First-principles data

- OH/H-terminated Ge(100)-(2×1), one of each per dimer, with all OH groups on the same side of the dimer row, reaction O-H* + WF6 → O-WF5* + HF (first ligand exchange), 1.28 nm² cell: transition-state theory on r2SCAN+rVV10 (remark: this method missed its lab check on barriers) log10 k_ads→TS (k in s⁻¹) at 300 °C 7.0, log10 k_ads→TS (k in s⁻¹) at 400 °C 7.9
- NCO⁺ + Se(NCO) + 2e⁻ fragmentation channel of gas-phase Se(NCO)₂ under electron impact: ωB97M-V//ωB97X-D3(BJ) (remark: not checked against measurements) thermochemical threshold at 0 K 14.11 eV
- amorphous SiO2 with 4.1 OH per nm², reaction O-H* + Ru(EtCp)2 → O-Ru(EtCp)* + EtCpH (Ru(EtCp)2 = bis(ethylcyclopentadienyl)ruthenium) at a full inhibitor layer of butyl(dimethylamino)dimethylsilane (bound by SiMe2(nBu)(NMe2) + H* → SiC6H15* + C2H7N; 2.1 per nm²), less one molecule per cell,, 1.45 nm² cell, gas at 10 Pa: transition-state theory on rev-vdW-DF2//r2SCAN+rVV10 (remark: not checked against measurements; one patch of a glass that a learned potential made; the separated products may be too high; the slab has a lower form; with estimated vibrations) Ea,des of the gaseous product at 250 °C (Arrhenius) 1.22 eV, lg(k_des/s⁻¹) for gaseous product desorption, T = 250 °C 5.1
- dimerized Si₀.₅Ge₀.₅(100) with OH at the Si end and H at the Ge end of each dimer, on alternating sides of the row, etch step (*Ge)(*GeH)(*Si)Si(OH) + H2O(g) + H2O(g) → (*GeH)(*Si)Si(OH)2 + *GeH + H2O(g) (H2O breaking the Si-Ge back bond, with a second H2O as the proton's relay), at the Si that starts bonded to O at 1.66, Si at 2.36, Ge at 2.39 and Ge at 2.47 Å, whose 2.39 Å bond breaks, 1.22 nm² cell: RPBE//r2SCAN+rVV10 (remark: not checked against measurements; one random arrangement of the alloy) energy of co-adsorption of both molecules prior to reaction (exothermic negative) -0.59 eV, reaction energy from separated reactants to separated products 0.30 eV, net energy change from separated reactants to separated products at the best site located 0.23 eV, energy of the adsorbed products relative to the separated reactants 0.04 eV, desorption energy E_des of the volatile product 0.26 eV
- monolayer GeS (SnS type), at +4% biaxial strain, relaxed from a polar start: DFT-PBEsol (remark: not checked against measurements) calculated VBM–CBM gap 1.66 eV
- amorphous InGaZnO4 with 6.9 OH per nm², surface Ga atom (bonded to 5 O, and to Cl of the adsorbate; 1.8 Å below the adsorbate-free surface's top heavy atom) beside intact adsorbed MoO2Cl2, coverage 0.86 per nm²: PBEsol ΔSCF on r2SCAN+rVV10 geometries (remark: its lab check passed, but had no case like this; one small patch, and a learned potential made the glass; the surface is metastable, as it has a lower form; partly dissociated, with a bond stretched by over 18%; its calibration, in a metal, may not carry over; at best metastable, as a reacted form is lower; a bond of the surface opens) Ga 2p3/2 core-electron binding energy (CEBE) from the adsorbate-free substrate's vacuum level on a scale anchored to one measured line 1122.19 eV
- glassy AlOF, reaction Al* + 3 F* + SiI4(g) → Al vacancy + AlF2I(g) + SiFI3(g) at a top Al atom (originally bonded to 4 F and 2 O), in a rebuilt form of the surface, 1.39 nm² cell: r2SCAN+rVV10 (remark: this method missed its lab check on which materials etch; one site of one small amorphous model) overall reaction energy, normalized per atom removed 5.33 eV
- C₂H₆(ads) on PtSi(011) (b < a < c setting) with outermost Si layer: detailed balance with unit sticking on r2SCAN+rVV10//rev-vdW-DF2 (remark: the same calculation in rev-vdW-DF2 missed its lab check on binding energies) log10 of the desorption rate constant in s⁻¹ at 200 °C 11.4, log10 of the desorption rate constant in s⁻¹ at 300 °C 11.7, log10 of the desorption rate constant in s⁻¹ at 400 °C 11.9
- fcc Cu, He at an interstitial site, in the lowest form on its migration path: RPBE (remark: the same calculation in PBEsol missed its lab check) relaxation volume 13.1 Å³
- the reaction SiCl3OC(CH3)(CHC(CH3)(O))* → SiCl2OC(CH3)(CHC(CH3)(O))* + Cl* on Ru/Si-terminated CsCl-type RuSi(110): r2SCAN+rVV10//rev-vdW-DF2 (remark: not checked against measurements; a lower, chelated state may have been missed) ΔrE for separately adsorbed species -1.00 eV
- amorphous indium gallium zinc oxide with an atomic ratio of In:Ga:Zn = 2:1:1, Ga atom (bonded to 5 O; to 4 O without the defect; 3.90 Å from the defect) at an O vacancy (charge 0; the missing O was bonded to 2 In and 1 Ga; nearest metals Ga at 1.6 Å, In at 1.7 Å, In at 2.2 Å, Zn at 3.8 Å and In at 3.9 Å): DFT-r2SCAN (remark: not checked against measurements; a learned potential made the glass; with the core hole its sign may differ) initial-state Ga 1s core-level binding energy shift relative to the Ga average in the defect-free film -0.07 eV, initial-state ΔBE(Ga 1s) vs. the same atom without the defect 0.04 eV
- MoOI₂* on O-precovered Mo(110), 8.0 O nm⁻², 1.12 nm² cell: rev-vdW-DF2 (remark: the layer rearranges into a higher form than its reference, and a lower one may exist) shortest Mo(adsorbate)–Mo(surface) bond length 2.48 angstrom, nearest surface Mo distance from adsorbate I 2.92 angstrom, nearest surface Mo distance from adsorbate O 2.08 angstrom, longest Mo-I bond length in the adsorbate 3.01 angstrom, r(Mo–O) within the adsorbate 2.09 angstrom
- reaction CoH(PF₃)₄* + H* → Co(PF₃)₄* + H₂* on the Co/Si-terminated CoSi(100) surface: RPBE//rev-vdW-DF2 E_act vs. separately adsorbed reactants 0.11 eV
- the reactant complex of the gas-phase oxidative addition RhCl(PF3) + NH3 → RhH(NH2)Cl(PF3), triplet: ωB97X-D3(BJ) entropy difference ΔS vs. free reactants (298 K, 1 bar) -124.6 J/(mol K), net charge of the first reactant fragment from Hirshfeld population analysis -0.20 e, net spin population (α − β) on the first reactant moiety 1.90
- BH₃ adsorbed on silicon (100)-(2×1) with one OH and one H on every dimer, the OH groups lined up on the same side of the row, coverage 0.85 per nm², intact: r2SCAN+rVV10 net charge of the adsorbed species by Bader partitioning -0.02 e, change in vacuum level on adsorption 0.54 eV
- beta-Si₃N₄ (0001) surface bearing 6.0 NH₂ and 6.0 NH per nm², etch step (*N)2(*NH)Si(NH2) + HF(g) → (*N)(*NH)SiF(NH2) + *NH (HF breaking the Si-N back bond (to *N)), 1.50 nm² cell: transition-state theory on ωB97M-V//r2SCAN+rVV10 with a CCSD(T) cluster correction (remark: r2SCAN+rVV10 missed its lab check on barriers; a higher saddle may lie on the way) log10(rate/s⁻¹) per free site, from the gas at 1 Torr and 250 °C -10.6, log10(rate/s⁻¹) per free site, from the gas at 1 Torr and 600 °C -5.4, log10 k_ads→TS (s⁻¹) at 25 °C, adsorbed state as reactant -20.4, log10 k_ads→TS (s⁻¹) at 250 °C, adsorbed state as reactant -6.3, log10 k_ads→TS (s⁻¹) at 600 °C, adsorbed state as reactant 1.2
- W(NtBu)2(NMe2)2 adsorbed on bare C54-TiSi2(001), coverage 0.64 per nm², intact: r2SCAN+rVV10 (remark: not checked against measurements; partly dissociated, with a bond stretched by over 18%; the thin slab distorts; the surface is metastable, as it has a lower form; a bond of the surface opens) adsorption energy E_ads (negative = exothermic) -3.51 eV
- Zr₂Al₂O₇ glass, reaction Al-O + H2O → Al-OH + H-O of one molecule with one Al-O bond, at one 1.82 Å bond picked as typical, with the attacked Al bonded to 5 O, and the leaving O to 1 Al and 2 Zr at angles of 108° and 136° to the bond, in the product: r2SCAN+rVV10 (remark: a learned potential made the glass; other bonds change too; the attacked bond doesn't fully break) Al–O distance (attacked atom to leaving atom) 1.98 angstrom, distance between the attacked Al and the O of the molecule 2.06 angstrom, distance d(O–H) between the molecule's O and the H being transferred 3.52 angstrom, distance between the leaving O and the transferred H 0.98 angstrom
- amorphous indium gallium zinc oxide with an atomic ratio of In:Ga:Zn = 5:1:3, O vacancy holding one H (charge 0; as H on metal; the missing O was bonded to 2 In, 1 Ga and 1 Zn; nearest metals In at 2.0 Å, In at 2.0 Å, In at 2.6 Å, In at 3.3 Å and Ga at 3.5 Å): DFT-HSE06 (remark: not checked against measurements; a learned potential made the glass; the structure isn't a minimum in HSE06; it may ionize in a larger cell) energy above the average of the two neighbouring charge states (positive values indicate a form that is never stable) 1.26 eV
- decomposition step of surface-bound cyclic CH₂CH₂CH₂CH₂CH₂CH₂CH₂CH to cyclic CH₂CH₂CH₂CH₂CH₂CH₂CHCH plus adsorbed H on Rh(211): rev-vdW-DF2 C–H distance in the transition state, breaking bond 1.41 angstrom, magnitude of the TS imaginary frequency with the slab atoms held fixed 525 cm-1, q_Bader(ads) at the TS -0.03 e, zero-point energy correction to the forward activation energy -0.14 eV
- initially bare Al(110), after adsorbing 13.3 Br per nm², 0.90 nm² cell: r2SCAN+rVV10 (remark: a rebuilt layer, which a real surface needn't reach) broken backbonds per supercell 20
- A-La₂O₃, Ta at the La position: DFT-r2SCAN shortest Ta–O bond length, q = -3 1.97 angstrom, Ta displacement from the ideal lattice site, charge state -3 0.46 angstrom, shortest Ta–O bond length, q = -4 1.98 angstrom, Ta displacement from the ideal lattice site, charge state -4 0.47 angstrom
- c-[C(CHC)CCCHCH]* → CCHCHC(C)CHC* on Ir(111): rev-vdW-DF2 (remark: the saddle has no imaginary mode on a rigid slab; DFT didn't follow the whole path) stretched C–C distance of the dissociating bond in the transition state 1.81 angstrom, q_Bader(ads) at the TS -0.78 e, zero-point energy correction to the forward activation energy -0.07 eV
- amorphous InZnO_x (In/Zn = 2/1), O atom (bonded to 3 In; 3.14 Å from the defect) at interstitial H (charge +1; as a hydroxyl; nearest metals In at 2.6 Å, Zn at 2.6 Å, In at 2.7 Å, In at 3.1 Å and In at 3.2 Å): LAK on r2SCAN geometries (remark: such values missed their lab check; a learned potential made the glass; includes a lasting rearrangement of the glass) ¹⁷O quadrupolar coupling constant C_Q -4.16 MHz
- gas-phase reaction Hf(CH3)2Cp2 + C6H5OH → Hf(OC6H5)(CH3)Cp2 + CH4, second reactant: a molecular model of a phenolic hydroxyl; surface modeled: an oxidised carbon mask, or a resist: r2SCAN-D4//ωB97X-D3(BJ) (remark: not checked against measurements) ΔH of reaction at 298 K -188.3 kJ mol⁻¹
- gas-phase insertion Pt(CH3)2(cod) + SiF2 → Pt(SiF2CH3)(CH3)(cod), cod: 1,5-cyclooctadiene: PBE0-D3(BJ)//ωB97X-D3(BJ) (remark: the same calculation in ωB97M-V missed its lab check on activation energies) ΔH‡ (298 K, singlet path, vs. separated reactants) -49.8 kJ mol⁻¹
- Ru(PF₃)₅* dissociation into Ru(PF₃)₄* and PF₃* on O-precovered Ru(0001) (7.5 O/nm²), 1.59 nm² cell: optB88-vdW//rev-vdW-DF2 (remark: the same calculation in rev-vdW-DF2 missed its lab check on clean surfaces' barriers) activation energy from the adsorbed reactant 0.83 eV, transition-state energy referenced to the vapor-phase reactant -0.17 eV
- Rh₂Si (Pnma, no. 62), 0.2 at.% excess Si: RPBE + dilute-defect thermodynamics (remark: the same calculation in r2SCAN missed its lab check on diffusion in compounds) Q_eff (E_f + Em) for diffusion via Rh vacancies, ∥ a, 300 °C 1.89 eV, Q_eff (E_f + Em) for diffusion via Si vacancies, ∥ a, 300 °C 5.48 eV, effective activation energy for diffusion along a via the Si antisite-vacancy pair at 300 °C (formation + migration) 1.42 eV, effective diffusion activation energy Ea at 300 °C, Rh self-interstitial mechanism, a direction, sum of formation and migration energies 5.19 eV, effective diffusion activation energy Ea at 300 °C, Si self-interstitial mechanism, a direction, sum of formation and migration energies 2.64 eV
- W (Im-3m), under a constant hydrostatic tension of 2 GPa, in shear on (112) along [-1-11], other stresses relaxed, stress and strain counted from the hydrostatic state: RPBE true stress in shear at 1.4% strain 2.09 GPa, true stress in shear at 3.5% strain 5.08 GPa, true stress in shear at 7% strain 9.56 GPa, true stress in shear at 10.5% strain 13.1 GPa, true stress in shear at 14% strain 15.6 GPa, true stress in shear at 17.5% strain 16.4 GPa
- bare α-Al2O3(0001), F atom (bonded to Si; one of 2 alike) of intact adsorbed SiF4, coverage 0.73 per nm²: HSE06 ΔSCF on r2SCAN+rVV10 geometries (remark: not checked against measurements; partly dissociated, with a bond stretched by over 18%; a bond of the surface opens) chemical shift ΔEb of the fluorine 1s binding energy relative to fluorine bonded to silicon in SiF₄ vapour -2.37 eV
- amorphous InZnO_x (In/Zn = 1/3), Zn atom (bonded to 4 O; 2.90 Å from the defect) at interstitial H (charge +1; as a hydroxyl; nearest metals Zn at 2.4 Å, Zn at 2.4 Å, Zn at 2.5 Å, Zn at 2.9 Å and Zn at 2.9 Å): DFT-r2SCAN (remark: not checked against measurements; a learned potential made the glass; without the cell's charged background, about 0.2 eV higher per unit of positive charge; with the core hole its sign may differ) initial-state Zn 1s core-level binding energy shift relative to the Zn average in the defect-free film 0.04 eV, initial-state ΔBE(Zn 1s) vs. the same atom without the defect 0.03 eV
- CHOH(ads) → CH(ads) + OH(ads) on δ-Ni₂Si(100) with Ni termination, axes b < a < c: optB88-vdW//rev-vdW-DF2 (remark: not checked against measurements) ΔrE for separately adsorbed species -0.71 eV